amorphous HfO₂ with 6.7 OH/nm², tetrakis(dimethylamido)hafnium adsorbed on a full inhibitor layer of (3-aminopropyl)triethoxysilane (bound by APTES + H* → SiC7H18NO2* + C2H6O; 1.7 per nm²), 1.19 nm² cell | optB88-vdW//r2SCAN+rVV10 (remark: not checked against measurements; one patch of a glass that a learned potential made) | energy of molecular adsorption, with negative values meaning bound -1.19 eV
clean W(110) surface, reaction C11H26NSi* → C8H17* + C3H9NSi* at a full inhibitor layer of (dimethylamino)dimethyl(octyl)silane (bound by SiMe2(nOct)(NMe2) → SiC11H26N* + CH3*; 1.3 per nm²), 1.48 nm² cell | transition-state theory on rev-vdW-DF2//r2SCAN+rVV10 (remark: r2SCAN+rVV10 missed its lab check on layers' densities and losses; an unconfirmed saddle; the products may lie far above their lowest places; the saddle may be that of another motion; with estimated vibrations) | log10 of the backward rate constant (s⁻¹) at 250 °C 6.5
amorphous SiO₂ with 4.1 OH/nm², reaction O-H* + Ru(EtCp)2 → O-Ru(EtCp)* + EtCpH (Ru(EtCp)2 = bis(ethylcyclopentadienyl)ruthenium) at a full inhibitor layer of phenylphosphonic acid (bound by PhPO3H2 + OH* → PC6H6O3* + H2O; 3.4 per nm²), 1.45 nm² cell, gas at 10 Pa | transition-state theory on HSE06-D3(BJ)//r2SCAN+rVV10 (remark: not checked against measurements; a structure isn't fully relaxed; from a constrained structure, not a true saddle; one patch of a glass that a learned potential made; the final products' energy is unknown; the slab has a lower form; with estimated vibrations) | log10 of the site-normalized net reaction rate in s⁻¹ at 150 °C, with competing channels neglected -118.3 | log10 of the site-normalized net reaction rate in s⁻¹ at 250 °C, with competing channels neglected -96.4 | log10 of the site-normalized net reaction rate in s⁻¹ at 350 °C, with competing channels neglected -81.4
a-MoO₃ with 4.1 OH/nm² (Mo native oxide model), reaction C6H6N* + H2 → aniline + H* at a full inhibitor layer of aniline (bound by aniline + OH* → C6H6N* + H2O; 2.7 per nm²), 1.46 nm² cell, gas at 10 Pa | transition-state theory on optB88-vdW//r2SCAN+rVV10 (remark: r2SCAN+rVV10 missed its lab check on layers' densities and losses; a lower path may exist; a structure isn't fully relaxed; one patch of a glass that a learned potential made) | Arrhenius activation energy referenced to the adsorbed state at 250 °C 1.87 eV | log10 of the first-order rate constant for reaction of the adsorbed species, in s⁻¹, at 250 °C -8.2 | log10 of the backward rate constant (s⁻¹) at 250 °C 1.9 | log10 of the reaction probability per impingement at T = 250 °C -20.3
amorphous Si3N4 with 4.3 F and 4.3 NH per nm², reaction N-H* + Ru(PhEt)(Et-chd) → N-Ru(Et-chd)(PhEt·H)* (Ru(PhEt)(Et-chd) = (1-ethyl-1,4-cyclohexadiene)(ethylbenzene)ruthenium), 1.16 nm² cell | ωB97M-V//r2SCAN+rVV10 (remark: not checked against measurements; its edge-sharing tetrahedra may be unusually reactive; one patch of a glass that a learned potential made; the slab has a lower form) | energy of the adsorbed products relative to the separated reactants, with surface annealing -0.16 eV
bare TiN(100) slab, reaction MoCl5 → MoCl4* + Cl* at a full inhibitor layer of methanesulfonic acid (bound by MeSO3H → CH3SO3* + ½ H2; 5.6 per nm²), 1.78 nm² cell | r2SCAN+rVV10 (remark: not checked against measurements; from a constrained structure, not a true saddle) | transition-state energy relative to the separated reactants 3.63 eV | change in transition-state energy on inhibition, inhibited minus uninhibited, most favourable site on each surface 9.26 eV
bare Ru(0001), reaction Ru(EtCp)2 → C14H17Ru* + H* (by C-H scission; Ru(EtCp)2 = bis(ethylcyclopentadienyl)ruthenium) at a full inhibitor layer of (3-aminopropyl)triethoxysilane (bound by APTES → SiC9H22NO3* + ½ H2; 1.3 per nm²), less one molecule per cell,, 1.57 nm² cell, gas at 10 Pa | transition-state theory on rev-vdW-DF2//r2SCAN+rVV10 (remark: not checked against measurements; a higher saddle may lie on the way; with estimated vibrations) | Arrhenius activation energy referenced to the adsorbed state at 250 °C 0.23 eV | log10 of the first-order rate constant for reaction of the adsorbed species, in s⁻¹, at 250 °C 10.9 | log10 of the backward rate constant (s⁻¹) at 250 °C 7.7 | log10 of the reaction probability per impingement at T = 250 °C 0.0
Si(100)-(2×1), with one NH2 and one H on each dimer, and every NH2 on the same side of the row, reaction Si-H* + HfCp(NMe2)3 → Si-Hf(C5H5)(NMe2)2* + HNMe2 (HfCp(NMe2)3 = (cyclopentadienyl)tris(dimethylamido)hafnium), 1.18 nm² cell | HSE06-D3(BJ)//r2SCAN+rVV10 (remark: r2SCAN+rVV10 missed its lab check on barriers; a lower path may exist) | activation barrier relative to the adsorbed state 0.79 eV | transition-state energy relative to the separated reactants -0.03 eV